According to MVS, the (010) surface of Hf3PTe3 (P2_1/m) (5.7 Å slab) has a calculated energy gap of 0.00 eV.
According to HSE12s+SOC, a free-standing 2D crystal of In7GaSe8 (Cm) (thickness of 2 layers) has a calculated energy gap of 1.85 eV.